Computed values

hexagonal titanium diboride / r2SCAN (remark: doubtful) / isotropically averaged Drude plasma energy 3.700 eV / Drude plasma frequency for light polarized along c 3.514 eV
BaPt2Zn2 (I4/mmm), at 3 GPa / vdW-DF3-opt2 / volume per atom 20 A^3/atom
Pb₂SBr₂ (R3̄m) / LDA / volume per atom 29 A^3/atom
NbTi (Fd3̄m) / PBEsol / near-Fermi-level density of states (DOS, window half-width ≈ 0.2 eV) 1.942 states/eV per atom / average electron speed at the Fermi level 3.364 10⁵ m/s
Au (Fm-3m), +0.75% uniaxial strain along [111] / MS0 / ρλ figure of merit for basal-plane transport 8.215 10⁻¹⁶ Ω m² / ρ0λ along c 8.395 10⁻¹⁶ Ω m² / strain energy 0.301 meV/atom / tension-positive uniaxial stress 0.593 GPa
Al₂CdZnAs₂O₂ (P2₁) / r2SCAN / reciprocal of the direction-averaged inverse hole effective mass 0.631 mₑ / ω_max(Γ) of the simulation cell 677.3 cm-1 / ΔH_mix relative to ZnAlAsO (Pca21) and CdAlAsO (Pca21) -3.965 meV/atom
W₂GaCuO₆ (R3), -0.8% biaxial strain in the (0001) plane / r2SCAN / near-Fermi-level density of states (DOS, window half-width ≈ 0.2 eV) 0.505 states/eV per atom / strain energy 1.332 meV/atom / ⟨σ∥⟩ (tension positive) -2.668 GPa
ZrCaN₂ (R3̄m) / PET-OMAD-S (machine-learned potential) / elastic stiffness c44 115.8 GPa / Voigt-Reuss-Hill Poisson ratio ν_VRH 0.191 / polycrystalline longitudinal elastic wave velocity vl 8.094 km s⁻¹ / vt (polycrystal) 5.004 km s⁻¹ / elastic Debye temperature θD 699.1 K